Calculated properties

SrMgZnGe2 (100) [I-4m2], t_film = 10.9 Å / DFT (LDA) (remark: doubtful: it includes the strain energy of another functional's geometry) / surface energy 1.0 J/m²
CaZn2GaAl [I-4m2], Cd incorporated on the Zn sublattice (Cd_Zn), 1 in every 10 substituted / BEEF-vdW / electronic density of states near the Fermi level (within about 0.4 eV) 0.349 states/eV per atom
Fe2Al [I4/mmm] / MEAM (force field) (remark: without LO-TO splitting) / maximum zone-center phonon frequency (no LO-TO splitting) 359 cm⁻¹
NiAgCu2 [R3m] / r²SCAN+rVV10 (remark: doubtful) / max. atomic spin moment m_s 0.403 μ_B
Rb2MnI6 [Fm-3m] / DFT-PBEsol / elastic modulus C11 13.62 GPa / elastic modulus C12 13.47 GPa / elastic modulus C44 8.09 GPa / max. atomic spin moment m_s 3.228 μ_B
BaGeP2 [I-42d], (110) surface, 5.1 Å film / HISS / calculated lowest direct band-gap energy E_dir 2.388 eV
Sc2Cu2Sn [Cmmm], (110) surface, 15.8 Å film / DFT (LDA) / electronic density of states near the Fermi level (within about 0.2 eV) 0.826 states/eV per atom
Ta4IrCo [P4/mcc] / DFT-PBEsol / lowest optical phonon frequency at Γ (imaginary shown as negative) 77.98 cm⁻¹
V5RhPt4 (110) [P4/mmm], t_film = 7.6 Å / DFT-r2SCAN / average nearest-neighbor distance 2.581 Å / extent of the slab's atomic coordinates along the surface normal 5.681 Å / separation of the closest pair of atoms 2.476 Å
Mn2Fe3Ni2 [C2/m], (100) surface, 4.9 Å film / DFT (LDA) (remark: not the ground state; doubtful: it includes the strain energy of another functional's geometry) / surface energy 3.8 J/m²
PdCu4 [C2/m] / optB86b-vdW / electronic density of states near the Fermi level (within about 0.4 eV) 0.322 states/eV per atom
Sr2ZnSeO6 [Fm-3m] / LAK (remark: doubtful: it includes the strain energy of another functional's geometry) / E_f -2.1 eV atom⁻¹
Rb2AuCuTe2 (010) [C2/m], t_film = 8.1 Å / DFT-r2SCAN / CBM depth below vacuum 2.9 eV
LaRuSbO6 [P312] / PBEsol+DMFT / highest long-lived on-site d-electron moment in the paramagnetic (PM) phase 1.739 μ_B / max. instantaneous d moment 2.079 μ_B
YMnAl3 [Pm-3m] / DFT-HSE06 / calculated bandgap 0.0 eV
K2NiF4-type barium orthostannate, Na incorporated on the Sn sublattice (Na_Sn), 1 in every 5 substituted / DD-PBE0 (remark: doubtful: differences from other cells or methods may come from unequal k-meshes, smearings or other settings) / max. atomic spin moment m_s 0.857 μ_B